Computed values

Crystal, Case, Theory, Length of the breaking C-H bond in the transition state [Å], "Imaginary frequency of the transition state (magnitude, rigid slab) [cm-1]", net adsorbate charge at the transition state from Bader analysis [e], Change in forward activation energy on including zero-point energy [eV]
reaction Mo(C6H6)2* → Mo(cyclo[CCHCHCHCHCH])(C6H6)* + H* on Mo(321) precovered with 10.8 H per nm², slab cell with a surface area of 1.67 nm², rev-vdW-DF2, 1.62, 970, -1.79, -0.16
CH2CCHNCH2(ads) → CH2CCHNCH(ads) + H(ads) on Al/Cu-terminated θ-CuAl2(101), -, rev-vdW-DF2, 1.71, 877, -2.66, -0.18